Simulation summary

We ran r²SCAN+U on Na4CrV3O8 (C2/m) and found that its electron effective mass in a direction tilted 17 degrees from the a axis is 2.2 m₀, its me* along b is 3.0 m₀ and its conduction-band effective mass at 17° from the normal to the (001) plane is 5.2 m₀. We ran r²SCAN+rVV10 on C14H18Cl3NO2S (No. 4) and found that its effective mass mn* for electrons 12° away from the c axis is 14 m₀, its me* along b is 24 m₀ and its electron eff. mass (12° off the (100) normal) is 33 m₀. We ran r²SCAN+rVV10 on AuKO2Rb2 (No. 58) and found that its me* along b is 1.1 m₀, its me* along a is 1.1 m₀ and its electron mass parallel to the c-axis is 1.2 m₀. When Li3Mg2S6Sb (No. 12) is calculated with DFT-r2SCAN, the electron eff. mass (3° off the (100) normal) is 0.69 m₀, the me* along b is 0.82 m₀ and the effective mass mn* for electrons 3° away from the c axis is 1.4 m₀. When CrVO5 (Pnma) is calculated with r²SCAN+U, the me* along a is 2.1 m₀, the me* along b is 5.6 m₀ and the electron mass parallel to the c-axis is 9.8 m₀. We ran r²SCAN+rVV10 on Cs2AuBr (P4/mmm) and found that its electron eff. mass (ab plane) is 0.43 m₀ and its electron mass parallel to the c-axis is 0.38 m₀. When Nd4O7Se3Si2 (No. 141) is calculated with DFT-r2SCAN, the electron eff. mass (ab plane) is 3.2 m₀ and the electron mass parallel to the c-axis is 0.99 m₀. We ran DFT-r2SCAN on O6RhSr3Y (No. 167) and found that its electron eff. mass (ab plane) is 6.1 m₀ and its electron mass parallel to the c-axis is 3.9 m₀. When CuK5O2Se (No. 123) is calculated with r²SCAN+rVV10, the electron eff. mass (ab plane) is 1.3 m₀ and the electron mass parallel to the c-axis is 1.2 m₀. We ran r²SCAN+rVV10 on Ag2Ga2SeTe3 (No. 5) and found that its electron effective mass in a direction tilted 10 degrees from the a axis is 0.087 m₀, its conduction-band effective mass at 10° from the normal to the (001) plane is 0.099 m₀ and its me* along b is 0.11 m₀. We ran r²SCAN+rVV10 on BrTe2Tl5 (No. 140) and found that its electron eff. mass (ab plane) is 0.26 m₀ and its electron mass parallel to the c-axis is 0.21 m₀. When Bi2Fe2Al2O9 (Pbam) is calculated with r²SCAN+U, the me* along b is 5.9 m₀, the me* along a is 12 m₀ and the electron mass parallel to the c-axis is 14 m₀. We ran r²SCAN+rVV10 on Cs3Nd2ScTe6 (No. 12) and found that its electron effective mass in a direction tilted 2 degrees from the a axis is 0.47 m₀, its me* along b is 0.48 m₀ and its conduction-band effective mass at 2° from the normal to the (001) plane is 0.74 m₀. When C4H20B20Te4 (No. 2) is calculated with r²SCAN+rVV10, the electron effective mass at 11° from [110] is 1.2 m₀, the electron effective mass at 20° from [1−1−1] is 1.8 m₀ and the electron effective mass at 21° from [1−11] is 3.3 m₀. We ran r²SCAN+rVV10 on CsVS2 (C2/c) and found that its electron mass parallel to the c-axis is 0.59 m₀ and its me* (⊥ bc) is 47 m₀. When OPb (No. 186) is calculated with r²SCAN+rVV10, the electron eff. mass (ab plane) is 0.60 m₀ and the electron mass parallel to the c-axis is 0.47 m₀. We ran r²SCAN+rVV10 on Ba2ZnSe3 (Pnma) and found that its me* along b is 0.25 m₀, its me* along a is 0.59 m₀ and its electron mass parallel to the c-axis is 1.4 m₀. We ran r²SCAN+rVV10 on CaSeO4·2H2O (No. 15) and found that its electron effective mass at 2° from [10−1] is 0.56 m₀, its me* along b is 0.67 m₀ and its electron effective mass at 10° from [101] is 0.71 m₀. When defect chalcopyrite Al2Te4Zn is calculated with r²SCAN+rVV10, the electron eff. mass (ab plane) is 0.52 m₀ and the electron mass parallel to the c-axis is 0.28 m₀. When GaMnNa2S4 (No. 82) is calculated with DFT-r2SCAN, the electron eff. mass (ab plane) is 20 m₀ and the electron mass parallel to the c-axis is 16 m₀. We ran r²SCAN+rVV10 on C12H8O3S (No. 2) and found that its electron effective mass at 14° from [110] is 1.8 m₀, its electron effective mass at 18° from [1−1−1] is 2.4 m₀ and its electron effective mass at 9° from [1−11] is 9.0 m₀. When Ba8Sb6Sr (No. 148) is calculated with r²SCAN+rVV10, the electron eff. mass (ab plane) is 0.42 m₀ and the electron mass parallel to the c-axis is 0.39 m₀. When AgF4LiMg (No. 74) is calculated with DFT-r2SCAN, the electron mass parallel to the c-axis is 0.63 m₀, the me* along b is 0.67 m₀ and the me* along a is 0.72 m₀. We ran DFT-r2SCAN on AgAlSe2 (No. 156) and found that its electron eff. mass (ab plane) is 0.18 m₀ and its electron mass parallel to the c-axis is 0.16 m₀.